Calculated properties

hexagonal CoGeMn, Pb_Mn defect, site fraction 1/12 / DFT (PBEsol) / substitutional energy: 3.42 eV
BrHPbSe (C2/m), I_Br defect, site fraction 1/6 / GAM (remark: doubtful: it includes the strain energy of another functional's geometry) / substitutional energy: 0.44 eV
orthorhombic Ba₂O₄Si, B_Si defect, site fraction 1/4 / AM05 (remark: doubtful: it includes the strain energy of another functional's geometry) / substitutional energy: 3.45 eV
Heusler AlCo₂Hf, Zr_Hf defect, site fraction 1/8 / DFT (r2SCAN) / substitutional energy: 0.19 eV
ordered Hf₀.₅Ti₀.₅O₂ (Pnc2), Sc_Ti defect, site fraction 1/4 / LAK (remark: doubtful: it includes the strain energy of another functional's geometry) / substitutional energy: 1.71 eV
BiLuO₄ (C2/c), S_O defect (3-fold site), site fraction 1/16 / SevenNet-0+D3(BJ) (machine-learned potential) / substitutional energy: 2.63 eV
AgCa₂NRh (P4/mmm), Zr_Ca defect, site fraction 1/12 / hybrid DFT (HSE06) / substitutional energy: -0.13 eV
D019 Ir₃Mo, Rh_Mo defect, site fraction 1/6 / hybrid DFT (HSE06) / substitutional energy: 1.91 eV
ordered GaP₀.₂₅As₀.₇₅ (P4̄m2), Te_P defect, site fraction 1/4 / DFT (LDA) (remark: doubtful: it includes the strain energy of another functional's geometry) / substitutional energy: 1.08 eV
B₄MoNbW₂ (Amm2), C_B defect (site 1 of 3), site fraction 1/12 / DFT (PBEsol) / substitutional energy: 2.26 eV
Ag₂La₅Sb (I4/mcm), Mg_Ag defect, site fraction 1/8 / hybrid DFT (HSE06) / substitutional energy: 0.49 eV
Se₃Zr (P2₁/m), W_Zr defect, site fraction 1/12 / DFT (LDA) (remark: doubtful: it includes the strain energy of another functional's geometry) / substitutional energy: 3.07 eV
Cu₂HgI₄ (P4̄2m), Br_I defect, site fraction 1/16 / hybrid DFT (HSE06) (remark: doubtful: it includes the strain energy of another functional's geometry) / substitutional energy: -0.17 eV
Al₅Mo (C2/c), Fe_Al defect (next to 9 Al and 3 Mo), site fraction 1/30 / DFT (PBEsol) / substitutional energy: 0.27 eV
tetragonal OsRbCsO$_4$ (No. 82), K on the Rb site, substitution level 1/4 / PET-OMat-S+D3(BJ) (machine-learned potential) / substitutional energy: -0.04 eV
Ca2Pt2In3Ga (Cm), Y substituting for Ca (next to 3 Ga, 7 In and 3 Pt), 1 in 8 / hybrid DFT (HSE06) / substitutional energy: -0.48 eV
C40 CrSi2 (P6222), Y substituting for Cr, 1 in 9 / DFT (r2SCAN) (remark: doubtful) / substitutional energy: 3.57 eV
Ba2Nb2O7 (Cmc21), Zr substituting for Nb (6-fold site), 1 in 8 / DFT (PBEsol) (remark: doubtful: it relaxed to a cell whose proportions differ from the given one's by over 8%) / substitutional energy: 1.00 eV
S₄Se₄Sn₃Ta (Pm), Cl_Se defect (site 1 of 3), site fraction 1/8 / optB88-vdW (remark: doubtful: it includes the strain energy of another functional's geometry) / substitutional energy: -1.22 eV
HfNiRuSc (F4̄3m), Au_Ru defect, site fraction 1/8 / DFT (PBEsol) / substitutional energy: 0.38 eV
Ge₃HfPRh₆ (P6̄m2), Ga_Ge defect, site fraction 1/9 / TM (remark: doubtful: it includes the strain energy of another functional's geometry) / substitutional energy: 0.08 eV
NiAgCu2In2 (P3m1), Cd substituting for Ag, 1 in 6 / DFT (LDA) (remark: doubtful: it includes the strain energy of another functional's geometry) / substitutional energy: 0.00 eV
Ca₄IrO₆ (R3̄c), Zr_Ca defect (6-fold site), site fraction 1/16 / DFT (PBEsol) / substitutional energy: -2.39 eV
AgF₆Rb₂Sc (I4/mmm), Br_F defect, site fraction 1/18 / DFT (r2SCAN) / substitutional energy: 2.84 eV